DFT results

Q: What does HSE06 ΔSCF on r²SCAN+rVV10 geometries give for a surface Al atom (bonded to 5 O; 1.4 Å below the adsorbate-free surface's top heavy atom) beside the adsorbed product of the step O-H* + MoF6 → O-MoF5* + HF on hydroxyl-terminated α-Al2O3(0001) at a bridging OH coverage of 15.3 nm⁻² (surface coverage 0.73 nm⁻²) (remark: its lab check passed, but had no case like this; the product may have lower forms)?
A: The core-level Al 2p3/2 binding-energy shift (relative to the substrate's own line) is 0.61 eV.